Within r²SCAN, Li2RaBaH6 (space group P63/mmc) is found to have a hydrogenic acceptor ionization energy E<sub>A</sub> of 48.65 meV, an effective Bohr radius of a hydrogenic acceptor of 10.1 angstrom and a static permittivity ε<sub>s</sub> in the screened Coulomb potential of a point charge of 14.4. Within r²SCAN, lead hafnate (space group R3c) is found to have a hydrogenic acceptor ionization energy E<sub>A</sub> of 7.75 meV, an effective Bohr radius of a hydrogenic acceptor of 14.4 angstrom, a shallow-donor binding energy in the hydrogenic effective-mass approximation of 1.80 meV, a donor Bohr radius of 64.6 angstrom and a static permittivity ε<sub>s</sub> in the screened Coulomb potential of a point charge of 62.9.